DFT results

When an O vacancy with added 2 H near the interface of amorphous Al2O3 on bixbyite In2O3(001) (0.1 Å into the amorphous Al2O3 from interface 1) is calculated with TASK (remark: one site in one model; one charge is only metastable; the passivant doesn't stay bonded at the defect; its depth differs with its charge; the same calculation in HSE06 missed its lab check), the thermodynamic charge transition level ε(+2/+1) above the valence-band maximum of bixbyite In$_2$O$_3$ is 5.16 eV and the thermodynamic charge transition level ε(+2/0) above the valence-band maximum of bixbyite In$_2$O$_3$ is 2.76 eV.